{"formula": "Ga-doped a-Ti₀.₅₀(Si,Ge)0.50/Si₀.₅Ge₀.₅ contact sample 13 (dopant on Si site 1, plane 1, coordination: 2 Ge + 2 Si)", "xc": "r2SCAN", "volume added by the dopant [Å³]": 2.37, "energy left once the dopant is taken out [eV]": 0.00044, "volume change left once the dopant is taken out, in size [Å³]": 0.013}
{"formula": "boron dopant occupying silicon site 4 (surrounded by 3 Ti, 1 Ge and 2 Si) in the film of an a-Ti₀.₅₀(Si,Ge)0.50-on-Si₀.₅Ge₀.₅ contact (wide sample 9)", "xc": "r2SCAN", "volume added by the dopant [Å³]": -6.55, "energy left once the dopant is taken out [eV]": 0.0012, "volume change left once the dopant is taken out, in size [Å³]": 0.18}
{"formula": "Sb in a void of the film (site 2, with 4 Zr and 5 Si as neighbours) at a contact of amorphous Zr0.50Si0.50 on Si, sample 2", "xc": "r2SCAN", "volume added by the dopant [Å³]": 19.5, "energy left once the dopant is taken out [eV]": -0.00082, "volume change left once the dopant is taken out, in size [Å³]": 0.41}
{"formula": "sample 17 of the contact of amorphous Ti₀.₅₀Si₀.₅₀ on silicon with Si replaced by As at plane 2, site 1 (4 Si neighbours)", "xc": "r2SCAN", "volume added by the dopant [Å³]": 3.24, "energy left once the dopant is taken out [eV]": 0.00028, "volume change left once the dopant is taken out, in size [Å³]": 0.18}
{"formula": "Se-on-Si substitution with 5 Ti and 1 Si neighbours in the film of the a-Ti₀.₅₀Si₀.₅₀-on-Si contact (site 9, sample 10)", "xc": "r2SCAN", "volume added by the dopant [Å³]": 1.62, "energy left once the dopant is taken out [eV]": 0.00038, "volume change left once the dopant is taken out, in size [Å³]": 0.028}
{"formula": "substitutional As on Si site 7 (4 Ti, 2 Ge and 2 Si neighbors) in the amorphous Ti₀.₃₃(Si,Ge)0.67 contact layer on Si₀.₅Ge₀.₅ (sample 4)", "xc": "r2SCAN", "volume added by the dopant [Å³]": 2.83, "energy left once the dopant is taken out [eV]": 0.00072, "volume change left once the dopant is taken out, in size [Å³]": 0.16}
{"formula": "In for Si in plane 1 (site 1, with 1 Ti and 4 Si as neighbours) at a contact of amorphous Ti0.50Si0.50 on Si, sample 10", "xc": "r2SCAN", "volume added by the dopant [Å³]": 8.88, "energy left once the dopant is taken out [eV]": 0.00054, "volume change left once the dopant is taken out, in size [Å³]": 0.040}
{"formula": "sample 14 of the contact of amorphous Ti₀.₅₀Si₀.₅₀ on silicon with Si replaced by Sb at plane 3, site 4 (4 Si neighbours)", "xc": "r2SCAN", "volume added by the dopant [Å³]": 10.0, "energy left once the dopant is taken out [eV]": 0.00047, "volume change left once the dopant is taken out, in size [Å³]": 0.16}
{"formula": "boron incorporated in the film on the Si site surrounded by 2 Ti and 4 Si atoms (site 1) in wide sample 4 of silicon contacted with amorphous Ti₀.₅₀Si₀.₅₀", "xc": "r2SCAN", "volume added by the dopant [Å³]": -8.62, "energy left once the dopant is taken out [eV]": 0.0011, "volume change left once the dopant is taken out, in size [Å³]": 0.094}
{"formula": "In for Si in plane 1 (site 2, with 3 Co and 4 Si as neighbours) at a contact of amorphous Co0.50Si0.50 on Si, sample 1", "xc": "r2SCAN", "volume added by the dopant [Å³]": 5.05, "energy left once the dopant is taken out [eV]": 0.00017, "volume change left once the dopant is taken out, in size [Å³]": 0.12}
{"formula": "Sn for Si in plane 4 (site 1, with 4 Si as neighbours) at a contact of amorphous Hf0.50Si0.50 on Si, sample 4", "xc": "r2SCAN", "volume added by the dopant [Å³]": 7.59, "energy left once the dopant is taken out [eV]": 0.00088, "volume change left once the dopant is taken out, in size [Å³]": 0.025}
{"formula": "sample 1 of the contact of amorphous Mo₀.₃₃Si₀.₆₇ on silicon with Si replaced by Al at plane 4, site 1 (4 Si neighbours)", "xc": "r2SCAN", "volume added by the dopant [Å³]": 1.62, "energy left once the dopant is taken out [eV]": 2e-05, "volume change left once the dopant is taken out, in size [Å³]": 0.028}
{"formula": "aluminum dopant replacing silicon at site 2 of plane 1, next to 1 Ti, 2 Ge and 2 Si atoms, at the interface between Si₀.₅Ge₀.₅ and amorphous Ti₀.₃₃(Si,Ge)0.67 (sample 2)", "xc": "r2SCAN", "volume added by the dopant [Å³]": 3.32, "energy left once the dopant is taken out [eV]": -6e-05, "volume change left once the dopant is taken out, in size [Å³]": 0.060}
{"formula": "substitutional S on Ge site 4, coordinated by 1 Ti, 1 Ge and 2 Si, in atomic layer 1 of the Si₀.₅Ge₀.₅/amorphous Ti₀.₅₀(Si,Ge)0.50 interface (sample 15)", "xc": "r2SCAN", "volume added by the dopant [Å³]": -5.41, "energy left once the dopant is taken out [eV]": 0.33, "volume change left once the dopant is taken out, in size [Å³]": 6.1}
{"formula": "aluminum dopant replacing silicon at site 3 of atomic plane 2 (coordinated by 4 Si) at the interface between silicon and amorphous Ti₀.₅₀Si₀.₅₀, wide sample 6", "xc": "r2SCAN", "volume added by the dopant [Å³]": 2.98, "energy left once the dopant is taken out [eV]": 0.0010, "volume change left once the dopant is taken out, in size [Å³]": 0.22}